According to DFT-PBE, orthorhombic lanthanum tantalate ((001) plane strained biaxially by +3%) (remark: doubtful) has a me* of 1.25 m_0.
According to PBE+U, Co2SnO5 (space group #15) has a highest spin magnetic moment among all atomic sites of 2.990 Bohr magnetons.
According to SCAN, a sheet of InGaSeTe (ε_biax = +2.4% in plane) (remark: doubtful) has a VBM depth below vacuum of 5.39 eV.
At the EAM (force field) level, Co2PtNi9 (space group #123) (remark: without LO-TO splitting) shows a highest phonon wavenumber at q = 0 (without LO–TO splitting) of 312 cm^-1.
At the revPBE+U level, Sr2RuFeO6 (space group #123) (remark: doubtful) shows an average volume per atom of 12.8 Å3/atom.
According to DFT-PBE, Mn4FeNiB4 (space group #12) has an average DOS within approximately ±0.2 eV of the Fermi level of 0.863 states/eV per atom, a near-EF spin polarization of 14.07 % and a highest spin magnetic moment among all atomic sites of 1.769 Bohr magnetons.
At the DFT-PBEsol level, CsRbBi2F8 (space group #10) shows a calculated minimum direct band gap of 4.579 eV.
At the PBE+D3(BJ) level, CdHgAsI (space group #156) shows a density ρ of 6.288 g cm⁻³, an average nearest-neighbour interatomic distance of 2.696 Å, a cell parameter a of 4.521 Å, a lattice parameter c of 7.680 Å and an average I-site bond length (3 nearest neighbors) of 3.024 Å.
At the DFT-PBE level, hcp cobalt ((0001) plane strained biaxially by -3%) (remark: without LO-TO splitting) shows a highest phonon wavenumber at q = 0 (without LO–TO splitting) of 235 cm^-1.
At the PBEsol0 level, rhombohedral BaTiO3 (space group R3m) (+1.5% biaxial strain in the (0001) plane) shows a calculated VBM–CBM gap of 4.59 eV. In the lab, unstrained BaTiO3 (tetragonal, P4mm) shows a band gap of 3.26 eV (298 K).
According to DFT-PBEsol, CdZnSiO4 (space group #26) has a density ρ of 6.412 g cm⁻³, an average nearest-neighbour interatomic distance of 1.902 Å, a cell parameter a of 2.845 Å, a lattice constant b of 5.182 Å, a lattice parameter c of 9.482 Å and an average Si-site bond length (6 nearest neighbors) of 1.833 Å.
According to PBE+D4, a sheet of Sb2Te2Se has a calculated minimum direct band gap of 0.976 eV.
At the DFT-PBEsol level, MgCd2MnS4 (space group Pm) shows a net spin moment of 0.62 Bohr magnetons per atom.
According to DFT-PBEsol, ZnN2H4Se (space group #4) has a compression modulus of 23 GPa.
According to DFT-PBE, Pb2ScTaO6 (lead scandium tantalate) (space group #225) (in the Pb2TlTaO6 lattice) has a calculated minimum direct band gap of 2.340 eV.
At the DFT (LDA) level, NiAs-type AlP (space group P63/mmc) (+1% biaxial strain in the (0001) plane, other dimensions held) (remark: without LO-TO splitting) shows a highest phonon wavenumber at q = 0 (without LO–TO splitting) of 435 cm^-1.
According to DFT-PBEsol, a sheet of Nb2Se2STe (uniaxially strained in-plane by +2%, normal to a shortest lattice vector) has an in-plane strain perpendicular to the loading direction of -0.886 %.
At the DFT-PBEsol level, Bi3Sb (space group #160) shows a wavenumber of the lowest-lying optical phonon at the Brillouin zone centre (negative if imaginary) of 48.89 cm^-1.
According to DFT-PBEsol, TaMoN2 (space group #164) has an E_f of -0.89 eV per atom.
According to HSE06@PBE, ordered Sn0.5Si0.5O2 (space group #65) (sheared by +5.4% between the [100] and [001] axes) has a calculated minimum direct band gap of 3.638 eV.
At the DFT-PBE level, ordered FeSn0.5Si0.5 (space group #187) (at 9 gigapascals) shows an average volume per atom of 14.3 Å3/atom.
According to DFT (r2SCAN), PbSi5Ge6 (space group #25) (remark: doubtful: the gap is so narrow that the bands may be crossed or inverted) has a calculated minimum direct band gap of 0.156 eV.
According to GFN1-xTB (tight binding), ordered AlP0.6As0.4 (space group #160) has a c44 of 29.68 GPa, a νH of 0.287, an empirically predicted hardness HV of 5.158 GPa, a polycrystalline longitudinal sound velocity of 6.257 km s⁻¹, a shear sound speed (polycrystalline) of 3.418 km s⁻¹ and a ΘD (elastic) of 408.4 K.
According to HSE06@PBE, K5NaSe3 (space group #189) (in the Rb5NaSe3 lattice) has a calculated VBM–CBM gap of 1.81 eV.